Computed values

Within rSCAN, In3Ga2AlP6 (Pm) (+6.75% shear strain between [010] and [100]) is found to have a directionally averaged hole effective mass (harmonic mean) of 0.253 m0.